First-principles data

C1 In2 S1 (R3m), (112̄0) facet, 11.5 Å film
functional: r²SCAN
E_vac − E_VBM: 4.9 eV